Calculated properties

Compound & Case & Functional & Remark & Result \\
\hline
Al+Mo co-substituted HfO₂ with the tetragonal P42/nmc structure (cation-site fractions: 12.5% Al, 6.25% Mo) & zero stress, one Hf₂₆Al₄Mo₂O₆₄ special quasirandom structure (SQS) & DFT (PBEsol) & not checked against measurements; the tetragonal cell is distorted, and is tetragonal only on average & calculated band gap (counting any defect levels) 2.19 eV \\
Pbcn HfO₂ & film constrained in plane to the (101) net of the polar phase, biaxially strained by +3%, in its own energetically favored orientation & r²SCAN+rVV10 & not checked against measurements & calculated band gap 5.49 eV \\
orthorhombic antipolar ZrO₂ (space group No. 61, Pbca) containing neodymium on 6.25% of its cation sites and charge-balancing oxygen vacancies on 1.56% of its O sites & coherent with the (111) plane of the polar phase at -2% biaxial strain, in its own most stable orientation, one SQS supercell (Zr₃₀Nd₂O₆₃) & HSE06 on r²SCAN+rVV10 geometries & not checked against measurements; 4f levels left out & calculated band gap (counting any defect levels) 4.80 eV \\
antipolar orthorhombic (Pbca) ZrO2 with N on 3.12% of the anion sites and compensating vacancies on 1.56% of the O sites & clamped to the polar phase's (001) plane at -2% biaxial strain, in its own lowest orientation, Zr32O61N2 cell & HSE06 on r²SCAN+rVV10 geometries & not checked against measurements & calculated band gap (counting any defect levels) 4.56 eV \\
monoclinic (P21/c) HfO₂ with Al on 3.12% and Sc on 3.12% of cation sites and compensating vacancies on 1.56% of O sites & zero stress, one Hf₃₀AlScO₆₃ special quasirandom structure (SQS) & hybrid DFT (HSE06) & not checked against measurements & calculated band gap (counting any defect levels) 5.47 eV \\
Y/Mo co-doped orthorhombic Pbcn HfO₂ with 12.5% Y and 6.25% Mo on the cation sites & zero stress, one Hf₂₆Y₄Mo₂O₆₄ special quasirandom structure (SQS) & DFT (r2SCAN) & not checked against measurements & calculated band gap (counting any defect levels) 2.56 eV \\
NaCl-type MgO–CaO superlattice with (111) orientation & R3̄m phase, 2/2 cation-layer periodicity, no external stress & DFT (LDA) & not checked against measurements & calculated band gap 3.80 eV \\
parallel-stacked bilayer MoSi₂N₄ (AbBcBbA BcCaCcB) & under 8 GPa of vertical compressive stress, atomic planes lettered upward, capitals mark anions & HSE06 on r²SCAN+rVV10 geometries & not checked against measurements & calculated band gap 1.92 eV \\
polar orthorhombic HfO₂ (space group Pca2_1) with 6.25% of the cations replaced by La and 3.12% of the anions replaced by H & zero stress, one Hf₃₀La₂O₆₂H₂ SQS supercell, best unconstrained minimum-energy path found for switching 32 f.u. & HSE06 on r²SCAN+rVV10 geometries & - & calculated band gap (at the transition state) 5.67 eV \\
wurtzite-type ZnO with lithium substituted on 16.7% and indium on 16.7% of the cation sites & stress-free, single Zn₃₂Li₈In₈O₄₈ special quasirandom structure, collective polarization reversal through the hexagonal-BN-like intermediate & HSE06 on r²SCAN+rVV10 geometries & - & calculated band gap (at the transition state) 1.72 eV \\
monolayer SnSSe on monolayer SnSe₂, S-Sn-Se from the bottom, in AbC BcA stacking & atomic planes listed from the bottom, A/B/C for anions, layers strained to share one in-plane unit cell & HSE06 on r²SCAN+rVV10 geometries & not checked against measurements & calculated band gap 1.09 eV \\
polar Pca2₁ phase of Hf₀.₅Zr₀.₅O₂ with 6.25 cat.% Sn & (111) thin film, in-plane biaxial strain -2%, one Hf₁₅Zr₁₅Sn₂O₆₄ quasirandom supercell, homogeneous ferroelectric switching along the Pbcm path in which O²⁻ penetrates the cation planes & HSE06 on r²SCAN+rVV10 geometries & - & calculated band gap (at the transition state) 5.57 eV \\